Calculated properties

Formula & Space group & Case & Functional & Result \\
\hline
trigonal HgZn$_{2}$S$_{2}$Se & P3m1 & (11$\bar{2}$0) face, 9.9 Å thick film & PBEsol & surface formation energy 0.33 J/m² \\
tetragonal Cr$_{12}$Fe$_{2}$Ru & I4/m & - & PET-OMat-S (machine-learned potential) & G$_{Hill}$ 106.0 GPa; Hill-averaged Young's modulus 269.9 GPa; elastic tensor component C$_{11}$ 343.9 GPa; elastic tensor component C$_{12}$ 134.0 GPa; elastic tensor component C$_{13}$ 123.1 GPa; elastic tensor component C$_{33}$ 340.7 GPa \\